ordered In₀.₅Ga₀.₅P₀.₂₅Sb₀.₇₅ (space group #8), under an applied pressure of 4.5 GPa
functional: hybrid DFT (HSE06)
theoretical band gap: 1.1 eV

ordered Sn₀.₂₅Ge₀.₆₂₅Si₀.₁₂₅ (space group #156)
functional: DFT (PBEsol)
energy of formation: 0.1 eV per atom

VCoGa₂ (space group #123)
functional: DFT (PBEsol)
lowest optical phonon at the zone centre (negative if imaginary): 159.7 cm⁻¹

AuGe (space group #194)
functional: vdW-DF3-opt1
volume: 20 Å³ per atom

Sr₂NbO₄ (space group #139), under an applied pressure of 10 GPa
functional: AM05
volume: 14 Å³ per atom

In4SSe5 (space group C2/m)
functional: hybrid DFT (HSE06)
remark: doubtful
theoretical smallest direct gap: 0.568 eV

LuTeCl (space group #129)
functional: DFT (r2SCAN)
elastic constant C13: 40.88 GPa
elastic constant C33: 138.0 GPa
elastic constant C44: 29.04 GPa
Poisson's ratio (Hill average): 0.298
longitudinal speed of sound in a polycrystal: 3.847 km/s
transverse speed of sound in a polycrystal: 2.063 km/s

BaMg₃La₂ (space group #123), [110] axis strained uniaxially by -3%
functional: hybrid DFT (HSE06)
theoretical band gap: 0.0 eV